Simulation summary

At the PBEsol level, Pt3Ag2 (space group R-3m) shows a single-crystal elastic constant C33 of 310.6 GPa, a single-crystal elastic constant C44 of 40.93 GPa, a Poisson's ratio (Voigt–Reuss–Hill average) of 0.359, a polycrystalline longitudinal elastic wave velocity vl of 4.199 km/s, a polycrystalline shear wave velocity of 1.969 km/s and a Debye characteristic temperature from elastic data of 264.7 K.
At the PBEsol level, Pt2Pd7 (space group P-62m) shows a single-crystal elastic constant C33 of 368.7 GPa, a single-crystal elastic constant C44 of 26.79 GPa, a Poisson's ratio (Voigt–Reuss–Hill average) of 0.411, a polycrystalline longitudinal elastic wave velocity vl of 4.389 km/s, a polycrystalline shear wave velocity of 1.709 km/s and a Debye characteristic temperature from elastic data of 234.8 K.
According to PBEsol, Sc3Zn4Si2 (space group P-62m) has a single-crystal elastic constant C33 of 186.1 GPa, a single-crystal elastic constant C44 of 97.94 GPa, a Poisson's ratio (Voigt–Reuss–Hill average) of 0.202, a polycrystalline longitudinal elastic wave velocity vl of 6.330 km/s, a polycrystalline shear wave velocity of 3.870 km/s and a Debye characteristic temperature from elastic data of 504.4 K.
According to PBEsol, La4Y4Sc (space group I4/mmm) has a single-crystal elastic constant C33 of 56.99 GPa, a single-crystal elastic constant C44 of 30.65 GPa, a Poisson's ratio (Voigt–Reuss–Hill average) of 0.266, a polycrystalline longitudinal elastic wave velocity vl of 3.383 km/s, a polycrystalline shear wave velocity of 1.911 km/s and a Debye characteristic temperature from elastic data of 199.8 K.
At the PBEsol level, Ta5Mo2 (space group R-3m) shows a single-crystal elastic constant C33 of 363.1 GPa, a single-crystal elastic constant C44 of 79.77 GPa and a Poisson's ratio (Voigt–Reuss–Hill average) of 0.352.
According to PBEsol, Hf2ZrIr9 (space group P4/mmm) has a single-crystal elastic constant C33 of 440.4 GPa, a single-crystal elastic constant C44 of 227.3 GPa and a Poisson's ratio (Voigt–Reuss–Hill average) of 0.270.
At the PBEsol level, La2PdCuGe2 (space group P-6m2) shows a single-crystal elastic constant C33 of 99.81 GPa, a single-crystal elastic constant C44 of 38.92 GPa, a Poisson's ratio (Voigt–Reuss–Hill average) of 0.319, a polycrystalline longitudinal elastic wave velocity vl of 4.267 km/s, a polycrystalline shear wave velocity of 2.201 km/s and a Debye characteristic temperature from elastic data of 262.4 K.
According to PBEsol, CaPdSeO6 (space group P312) has a single-crystal elastic constant C33 of 129.3 GPa, a single-crystal elastic constant C44 of 46.74 GPa, a Poisson's ratio (Voigt–Reuss–Hill average) of 0.290, a polycrystalline longitudinal elastic wave velocity vl of 6.255 km/s, a polycrystalline shear wave velocity of 3.399 km/s and a Debye characteristic temperature from elastic data of 492.8 K.
At the PBEsol level, Ca3PtGa3Sn2 (space group P-62m) shows a single-crystal elastic constant C33 of 114.8 GPa, a single-crystal elastic constant C44 of 53.63 GPa, a Poisson's ratio (Voigt–Reuss–Hill average) of 0.255, a polycrystalline longitudinal elastic wave velocity vl of 4.109 km/s, a polycrystalline shear wave velocity of 2.358 km/s and a Debye characteristic temperature from elastic data of 278.6 K.
According to LDA, KCuH2 (space group I-42d) has a single-crystal elastic constant C33 of 63.69 GPa, a single-crystal elastic constant C44 of 17.23 GPa, a Poisson's ratio (Voigt–Reuss–Hill average) of 0.314, a polycrystalline longitudinal elastic wave velocity vl of 4.572 km/s, a polycrystalline shear wave velocity of 2.382 km/s and a Debye characteristic temperature from elastic data of 345.5 K.
At the HSE06 level, Ba2RhAgN (space group P4/mmm) shows a single-crystal elastic constant C33 of 245.9 GPa, a single-crystal elastic constant C44 of 19.06 GPa, a Poisson's ratio (Voigt–Reuss–Hill average) of 0.287, a polycrystalline longitudinal elastic wave velocity vl of 3.850 km/s, a polycrystalline shear wave velocity of 2.104 km/s and a Debye characteristic temperature from elastic data of 237.8 K.
According to r2SCAN, TaTi2WMo2 (space group P4/mmm) has a single-crystal elastic constant C33 of 265.1 GPa, a single-crystal elastic constant C44 of 18.99 GPa, a ΔE_mix vs. P4/mmm TaW3Mo2 and P4/mmm TaTi3Mo2 of 46.27 meV/atom, a Poisson's ratio (Voigt–Reuss–Hill average) of 0.423, a polycrystalline longitudinal elastic wave velocity vl of 4.693 km/s and a polycrystalline shear wave velocity of 1.710 km/s.
According to rVV10, CaGe2P2 (space group R-3m) has a single-crystal elastic constant C33 of 59.53 GPa, a single-crystal elastic constant C44 of 40.65 GPa and a Poisson's ratio (Voigt–Reuss–Hill average) of 0.204.
At the PBEsol level, Ba3Ti2O6 (space group I4/mmm) shows a single-crystal elastic constant C33 of 144.4 GPa, a single-crystal elastic constant C44 of 44.47 GPa, a Poisson's ratio (Voigt–Reuss–Hill average) of 0.285, a polycrystalline longitudinal elastic wave velocity vl of 5.526 km/s, a polycrystalline shear wave velocity of 3.029 km/s and a Debye characteristic temperature from elastic data of 405.1 K.
At the PBEsol level, BaMgZnGa2 (space group I-4m2) shows a single-crystal elastic constant C33 of 77.65 GPa, a single-crystal elastic constant C44 of 38.57 GPa and a Poisson's ratio (Voigt–Reuss–Hill average) of 0.226.
According to PBEsol, V7Si (space group I4/mmm) has a single-crystal elastic constant C33 of 278.9 GPa, a single-crystal elastic constant C44 of 48.22 GPa, a Poisson's ratio (Voigt–Reuss–Hill average) of 0.372, a polycrystalline longitudinal elastic wave velocity vl of 6.633 km/s, a polycrystalline shear wave velocity of 2.994 km/s and a Debye characteristic temperature from elastic data of 429.4 K.